DFT results

When an O atom (neighbours Ga at 1.86 Å (which has 4 O), Ga at 1.87 Å (4 O), Ga at 2.05 Å (5 O), Zn at 2.17 Å (4 O)) in amorphous InGaZnO4 (defect-free, quenched sample 7, 1 eV broadening, energy scale calibrated to ZnO's measured peak) is calculated with LAK with a full core hole on r²SCAN geometries (remark: not checked against measurements; a learned potential made the glass), the height of the only peak in the O K-edge absorption cross-section is 1.15 Mb. We ran LAK with a full core hole on r²SCAN geometries on an O atom (neighbours Ga at 1.88 Å (which has 5 O), Zn at 1.99 Å (4 O), In at 2.09 Å (5 O)) in amorphous InGaZnO_x (In/Ga/Zn molar ratio 2/1/2) (defect-free quenched configuration #1, spectral broadening 1 eV, measured ZnO peak used as the energy calibration standard) (remark: not checked against measurements; a learned potential made the glass) and found that its maximum cross-section σ_max of the 1st of 3 O K-edge absorption peaks is 0.85 Mb, its peak absorption cross section at the oxygen K edge (2nd peak out of 3) is 0.93 Mb and its O K-edge XANES peak cross-section (peak 3 of 3) is 0.53 Mb.